Simulation summary

ZnSnP2(101) on AgInS2(101), lattice match 2 by HSE06 (remark: this method missed its lab check) → valence offset (film less substrate) 0.57 eV, conduction offset (film less substrate) 0.84 eV
Sb(0001)/TlInSe2(110) by r²SCAN+rVV10 (remark: this method failed a lab check: work of separation) → work of separation 0.28 J/m²
AlN(10-10) with a Gd overlayer by r²SCAN with HSE06 band edges (remark: this method failed its lab check; 4f levels left out) → electron barrier 2.15 eV, hole barrier 3.45 eV
Si(111) with an Er3Si5 overlayer, with Al segregated at the interface by r²SCAN → interface energy 0.40 J/m²
TiSi2(010) (Cmcm)/BeS(110) by r²SCAN+rVV10 → shortest distance across 2.39 Å, interface dipole -0.56 eV
Cu(111)/Sb2Te3(0001) by r²SCAN+rVV10 → shortest distance across 2.68 Å, interface dipole 0.74 eV
TiAl3(101)/Sr3GeO(100) by r²SCAN+rVV10 (remark: this method failed a lab check: work of separation) → work of separation 1.35 J/m²
P63/mmc WB2(0001) on P21/m ZrSe3(001) by r²SCAN+rVV10 with HSE06 band edges (remark: this method failed a lab check: a barrier's change between two metals on one substrate) → electron barrier -0.11 eV, hole barrier 1.06 eV
I4/mcm Zr2Ni(110) on Pmc21 AlGaN2(010) [wurtzite (10-10)] by r²SCAN+rVV10 with HSE06 band edges (remark: this method failed a lab check: a barrier's change between two metals on one substrate) → electron barrier 1.26 eV, hole barrier 3.13 eV
MoTe2 monolayer supported on Nb(110) by r²SCAN+rVV10 with HSE06 band edges (remark: this method failed a lab check: a barrier's change between two contacts, against spectra) → electron barrier 0.631 eV, hole barrier 0.745 eV
SiO2(amorphous)/HfO2(largely crystalline) with a layer of 50% Sn–50% Ti mixed oxide containing 10.9×10¹⁴ cations/cm² by r²SCAN with HSE06's opening (remark: a learned potential made the glass; this method failed its lab check) → calculated slab gap 3.786 eV
Ti2N(210)/YMg(110) by r²SCAN+rVV10 → work of separation 2.49 J/m², shortest distance across 2.23 Å, contact potential 0.26 eV
AlGaAs2(110) with a Ni2In overlayer by r²SCAN with HSE06 band edges (remark: this method failed its lab check) → electron barrier 1.05 eV, hole barrier 0.69 eV
CdSSe (43.75% Se)/Hg0.6875Mg0.3125S0.25Se0.75 heterojunction, (001) orientation, at the in-plane lattice constant of InP by HSE06 with spin–orbit coupling → electron barrier from the first layer into the second -0.537 eV, hole barrier from the first layer into the second -0.354 eV, calculated first layer's gap 1.697 eV, calculated second layer's gap 0.805 eV
amorphous SiO2/largely crystalline HfO2 with an oxide layer of Bi, at 10.9×10¹⁴ cations/cm² by r²SCAN (remark: a learned potential made the glass; this method failed its lab check) → threshold shift -0.987 V, added thickness 4.644 Å, energy per cation from its crystalline oxide -0.235 eV
MoSi2N4 monolayer supported on TiS2 by r²SCAN+rVV10 → unrelaxed work of separation 0.300 J/m², spacing 3.265 Å, work function of the contact 5.922 eV, change of vacuum level on adding the sheet -0.494 eV
Co3Zr gate electrode on a-HfO2 by r²SCAN (remark: a learned potential made the glass; this method failed a lab check: effective work function on HfO₂) → effective work function 3.834 eV
Ir gate electrode on a-Al2O3 by r²SCAN with HSE06 band edges (remark: a learned potential made the glass; doubtful) → hole barrier 3.506 eV
InSe monolayer supported on ZrSiTe by r²SCAN+rVV10 → unrelaxed work of separation 0.236 J/m², spacing 3.558 Å, work function of the contact 4.917 eV, change of vacuum level on adding the sheet 0.006 eV
ReSi on Ge(110) by r²SCAN with HSE06 band edges → electron barrier 0.54 eV, hole barrier 0.11 eV
Nb3Te4(10-10)/Lu2WO6(001) by r²SCAN+rVV10 → shortest distance across 2.04 Å, interface dipole -0.05 eV
TaN(10-11) (P-6m2)/cubic La2O3(110) contact by r²SCAN+rVV10 with HSE06 band edges (remark: this method failed a lab check: a barrier's change between two metals on one substrate) → electron barrier 0.47 eV, hole barrier 4.44 eV
rock-salt NbN(100)/AlF3(01-12) by r²SCAN+rVV10 (remark: this method failed a lab check: work of separation) → work of separation 0.55 J/m²
Pd3Pt gate electrode on a-Al2O3 by r²SCAN (remark: a learned potential made the glass; this method failed a lab check: effective work function on HfO₂) → effective work function 5.118 eV
ZnTe(110)/HfS2(0001) by r²SCAN+rVV10 → work of separation 0.18 J/m², shortest distance across 3.50 Å, interface dipole -0.11 eV
V(110) coating on Y2SiO5(001) by r²SCAN+rVV10 → spacing 1.45 Å
I4/mmm Pt2Si(101) on P21/m PbTi3O7(100) by r²SCAN+rVV10 → shortest distance across 2.16 Å, interface dipole 1.08 eV
SrPd5(11-21)/AlGaN2(010) [wurtzite (10-10)] by r²SCAN+rVV10 (remark: this method failed a lab check: work of separation) → work of separation 2.30 J/m²
rock-salt NbN(100)/YF3(010) contact by r²SCAN+rVV10 with HSE06 band edges (remark: this method failed a lab check: a barrier's change between two metals on one substrate) → electron barrier 2.64 eV, hole barrier 7.67 eV
4H-SiC(0001) with a Hf2Pd overlayer by r²SCAN with HSE06 band edges (remark: this method failed its lab check) → electron barrier 0.89 eV, hole barrier 2.25 eV
Fm-3m Ir(111) on P63/mmc MoS2(0001) by r²SCAN+rVV10 with HSE06 band edges (remark: this method failed a lab check: a barrier's change between two metals on one substrate) → electron barrier 0.66 eV, hole barrier 0.78 eV
BAs(110) with a TiN overlayer by r²SCAN with HSE06 band edges (remark: this method failed a lab check: a barrier's change between two contacts on one III–V crystal; this method failed a lab check: a barrier's change between two nitrides or other such compounds on Si or Ge) → electron barrier 1.36 eV, hole barrier 0.40 eV